DFT results

Q: What does DFT-PBE give for ordered Ru₂Si₀.₅Ge₀.₅ (P6̄m2, No. 187)?
A: The net moment is 0.27 μB per atom.

Q: What does DFT-r2SCAN give for Li₅V₆O₁₂ (P1̄, No. 2)?
A: The net moment is 0.48 μB per atom.